DFT results

Q: What does r2SCAN meta-GGA give for the Σ3 (112)[1-10] symmetric tilt CSL boundary in CsCl-type NiAl with Ni substituted by Mg (on a Ni site at a distance of 2.4 Å from the grain boundary plane, 1 solute atom per 0.80 nm² of boundary) (remark: not checked against measurements)?
A: The bulk-to-segregation-site energy difference for the solute, substitutional in bulk NiAl as reference (negative = exothermic segregation) is 0.05 eV.

Q: What does r2SCAN meta-GGA give for substitutional Mn on Al sites at the NiAl(110)/O-terminated α-quartz SiO2(0001) coincidence interface (solute at an Al site, 3.5 Å from the interface plane, 1.74 nm² of interface per solute atom, matching 15:8 surface unit cells, rotated 30°, SiO2 at 2.9% and 0.8% strain) (remark: not checked against measurements; an idealized interface, with no sites tried inside the SiO2; the partner has distorted)?
A: The bulk-to-segregation-site energy difference for the solute, substitutional in bulk NiAl as reference (negative = exothermic segregation) is -0.02 eV.